Crystal, Space group, Case, Method, Remark, Result
chromium tetraboride, "Immm, #71", -, DFT (LDA), -, density of states within about 0.2 eV of the Fermi level 0.103 states/eV per atom
AuAg2, P-3m1, "(10-11) surface, 7.2 Å film", DFT-PBE, -, density of states within about 0.2 eV of the Fermi level 0.344 states/eV per atom
Ru3Ir, "Imm2, #44", "(100) surface plane, 5.4 Å thick film", DFT-PBE, -, density of states within about 0.2 eV of the Fermi level 1.496 states/eV per atom
niobium disulfide, "P4_2/mnm, #136", "(001) surface plane, 8.2 Å thick film", DFT (LDA), -, density of states within about 0.2 eV of the Fermi level 0.545 states/eV per atom
In2AlNSb2, "I-4m2, #119", "(100) surface plane, 4.1 Å thick film", DFT-PBE, -, density of states within about 0.2 eV of the Fermi level 0.161 states/eV per atom
BaCu2As2, "I4/mmm, #139", "(101) surface plane, 11.8 Å thick film", PBE+D3(BJ), -, density of states within about 0.2 eV of the Fermi level 0.440 states/eV per atom
Zr2SiGe, Pmn21, "(010) surface, 21.0 Å film", optB88-vdW, -, density of states within about 0.2 eV of the Fermi level 0.420 states/eV per atom
tetragonal molybdenum dioxide, -, "(100) surface plane, 11.5 Å thick film", DFT-PBE, -, density of states within about 0.2 eV of the Fermi level 0.759 states/eV per atom; spin polarisation near the Fermi level 10.70 %; largest spin moment on one atom 1.306 μB
ruthenium aluminide, -, "slab model of the (110) surface, ~8 Å thick, outermost Al replaced by Ta", DFT-PBEsol, -, density of states within about 0.2 eV of the Fermi level 0.797 states/eV per atom
TaSnSe4, "P2/m, #10", "two-dimensional crystal, N = 3 layers", PBE+D3(BJ), -, density of states within about 0.2 eV of the Fermi level 0.404 states/eV per atom
ZrTi3N4, "R-3m, #166", "(11-20) surface plane, 4.6 Å thick film", DFT-r2SCAN, -, density of states within about 0.2 eV of the Fermi level 0.475 states/eV per atom
ZrNiSi2, "Pmn2_1, #31", "(100) surface plane, 5.8 Å thick film", DFT-PBEsol, -, density of states within about 0.2 eV of the Fermi level 0.625 states/eV per atom
Nb2C, Pnma, "(100) surface, 16.3 Å film", DFT-PBEsol, -, density of states within about 0.2 eV of the Fermi level 0.548 states/eV per atom
TiPtCuAl3, "Amm2, #38", "(010) surface plane, 7.4 Å thick film", DFT-r2SCAN, -, density of states within about 0.2 eV of the Fermi level 0.566 states/eV per atom
iron, -, "slab model of the (110) surface, film thickness ~8 Å", DFT-PBE, -, density of states within about 0.2 eV of the Fermi level 1.145 states/eV per atom; spin polarisation near the Fermi level -4.03 %; largest spin moment on one atom 2.577 μB
Be2Co4GaGe, R-3m, "(11-20) surface, 9.6 Å film", DFT-PBEsol, -, density of states within about 0.2 eV of the Fermi level 0.668 states/eV per atom
NbMoSe4, "Pmmn, #59", "two-dimensional crystal, 1L nanosheet", DFT (LDA), -, density of states within about 0.2 eV of the Fermi level 0.681 states/eV per atom
divanadium carbide, "P-3m1, #164", -, DFT-PBEsol, -, density of states within about 0.2 eV of the Fermi level 0.534 states/eV per atom; mean Fermi velocity 2.228 10⁵ m/s
NaHg2, -, "(10-10) film, about 14 Å thick", DFT-PBE, -, density of states within about 0.2 eV of the Fermi level 0.391 states/eV per atom
niobium nitride, -, "slab model of the (11-20) surface, film thickness ~8 Å", DFT-PBE, -, density of states within about 0.2 eV of the Fermi level 0.524 states/eV per atom
TiMoN, "Imma, #74", -, DFT-PBEsol, -, density of states within about 0.2 eV of the Fermi level 0.605 states/eV per atom
NbNiSi, F-43m, "(110) surface, 9.8 Å film", DFT-PBE, -, density of states within about 0.2 eV of the Fermi level 0.413 states/eV per atom
YSb, -, "(001) film, about 9 Å thick, with Sc for the outermost Y", DFT-PBE, doubtful, density of states within about 0.2 eV of the Fermi level 0.152 states/eV per atom
Mg2MnB6, C2/m, "(001) surface, 18.6 Å film", DFT-PBE, -, density of states within about 0.2 eV of the Fermi level 0.278 states/eV per atom; spin polarisation near the Fermi level 1.86 %
HfPtSe3Te, "Pm, #6", -, rev-vdW-DF2, -, density of states within about 0.2 eV of the Fermi level 0.203 states/eV per atom
TiRe, -, "slab model of the (010) surface, slab thickness ca. 9 Å, Miller indices {110} referred to the underlying cubic lattice", WC, -, density of states within about 0.2 eV of the Fermi level 1.190 states/eV per atom
W4Re, R-3m, "(0001) surface, 13.6 Å film", DFT-r2SCAN, -, density of states within about 0.2 eV of the Fermi level 0.508 states/eV per atom
alpha-zirconium monosilicide, -, -, r²SCAN+rVV10, -, density of states within about 0.2 eV of the Fermi level 0.237 states/eV per atom
CoAg, "P-6m2, #187", "(11-20) surface plane, 8.1 Å thick film", DFT-PBE, doubtful, density of states within about 0.2 eV of the Fermi level 1.125 states/eV per atom
Al3Sn, "I4/mmm, #139", "(100) surface plane, 4.3 Å thick film", DFT-r2SCAN, -, density of states within about 0.2 eV of the Fermi level 0.414 states/eV per atom
Ni3In2Bi2, C2/m, -, DFT-PBE, -, density of states within about 0.2 eV of the Fermi level 0.524 states/eV per atom
TaW3, "R-3m, #166", "(0001) surface plane, 4.6 Å thick film", DFT-r2SCAN, -, density of states within about 0.2 eV of the Fermi level 1.047 states/eV per atom